DFT results

Calculations on Sb2AsS2 (space group C2/m) with r2SCAN+rVV10 yield an antimony 5s occupation number per atom of 1.8, a centroid of the occupied Sb 5s PDOS (E_VBM = 0) of -8.80 eV, an antimony 5p occupation number per atom of 2.6, an arsenic 4s occupation number per atom of 1.8, a centroid of the occupied As 4s PDOS (E_VBM = 0) of -10.68 eV and an arsenic 4p occupation number per atom of 3.3.